Simulation summary

With HSE12s, we obtain for orthorhombic RbCu2I3 (rubidium copper iodide) [Pnma] a calculated band gap of 3.65 eV.